Computed values

crystal; symmetry; case; theory; remark; result
ordered Cd0.25Zn0.75S0.5Se0.5; Cm, No. 8; -; SOGGA; doubtful; "average ε_∞ 6.933; static refractive index n(0) averaged over directions 2.633"
Rb2AgBr3; Pnma; neutral Ag vacancy, 48-atom cell, from the pure elements; DFT-LDA; doubtful: it includes the strain energy of another functional's geometry; E_form 1.31 eV
L21 TaCo2Al; -; substitutional Cu impurity at the Co site (CuCo), substituted fraction x = 1/16; GGA-PBEsol; -; "DOS within ~0.4 eV of E_F 0.529 states/eV per atom; DOS spin polarization near E_F 2.37 %; net spin magnetization integrated over the cell 13.81 Bohr magnetons; largest atomic spin magnetic moment 1.026 Bohr magnetons"
ordered Mg0.5Cd0.5Te0.5S0.5; Cm, No. 8; -; HSE; doubtful: it includes the strain energy of another functional's geometry; mixing enthalpy with respect to Cm MgCdTe2 and Cm MgCdS2 50.80 meV atom⁻¹
ordered In0.75Al0.25As; Cm, No. 8; neutral In on the As site (InAs) (site 4 of 8), 48-atom supercell; r2SCAN+D3(BJ); doubtful: the moment doesn't fit the electron count, so bands are partly filled on this k-mesh; "net spin magnetization integrated over the cell 0.667 Bohr magnetons; largest atomic spin magnetic moment 0.088 Bohr magnetons"
La2Cu6P3; P31m, No. 157; neutral Cu vacancy (VCu) (10-fold site), 33-atom supercell; HSE; -; DOS within ~0.4 eV of E_F 0.308 states/eV per atom
NaNbRhIn; F-43m, No. 216; -; r²SCAN; -; atomic volume 17.0 Å3/atom
Y2C; -; (10-11) film, about 9 Å thick, with Sc for the outermost Y; r²SCAN; -; work function 2.89 eV
In2PbGeTe2; Cm, No. 8; -; PET-OMAD-S (machine-learned potential); doubtful: it includes the strain energy of another functional's geometry; mixing enthalpy with respect to R-3m InGeTe and R-3m InPbTe 3.295 meV atom⁻¹
ordered Mg0.5Zn0.5S (100); Pmn21, No. 31; 11.7-Å-thick slab; HSE; -; theoretical band gap 4.04 eV
Hf4NbN5; I4/m; (001) surface, 4.5 Å film; HSE; -; work function 2.53 eV
Mn3P (100); I-4, No. 82; 8.8-Å-thick slab; r²SCAN; doubtful; work function 3.93 eV
Pt6Cu5Al (010); Cmmm, No. 65; 11.7-Å-thick slab; r2SCAN+SOC; -; work function 5.09 eV
ScZr2Zn3; P4/mmm; -; GGA-PBEsol; -; DOS within ~0.4 eV of E_F 0.769 states/eV per atom
Sr3Ta2TiO9; P-3m1, No. 164; substitutional N impurity at the O site (NO) (next to 2 Ta), 11.1% N substitution; r²SCAN; -; DOS within ~0.4 eV of E_F 0.183 states/eV per atom
YWO4; C2/c; (010) surface, 10.9 Å film; SevenNet-0 (machine-learned potential); -; γ_surf 0.51 J m-2
Ta4Mo; -; (100) film, about 11 Å thick ({210} on the underlying cubic axes), with Zr for the outermost Ta; GGA-PBEsol; -; work function 3.62 eV
Ta3C2; R-3c; (10-11) surface, 6.7 Å film; r²SCAN; -; "mean nearest-neighbour (NN) spacing 2.108 Å; slab thickness d between the centres of the outermost atoms 5.627 Å; shortest interatomic contact 2.033 Å"
MgY3Pd2CuAl2; Amm2; neutral Y vacancy (site 2 of 2), 36-atom cell, from the pure elements; PET-OMat-S (machine-learned potential); -; E_form 2.93 eV
Sc3ZnN; R-3c; (10-10) surface, 7.1 Å film; optB88-vdW; -; work function 2.36 eV
In6GaAs6Sb; P1; neutral As vacancy (site 3 of 6), 28-atom cell, from the pure elements; HSE; -; E_form 2.95 eV
magnesium boron nitride (Mg3BN3); P4/mmm, No. 123; substitutional P impurity at the B site (PB), substituted fraction x = 1/8; GGA-PBEsol; doubtful; ΔE_sub 1.82 eV
W3O8; P2/c; Ta substituting for W (site 1 of 2), 8.33% Ta; GGA-PBEsol; doubtful: the average over energy may be far from the value at the Fermi level itself, and can even change the other way; DOS within ~0.4 eV of E_F 0.394 states/eV per atom
NbSe2IBr; P-1; Te substituting for I, 1 in 6; r2SCAN+D3(BJ); -; ΔE_sub 1.46 eV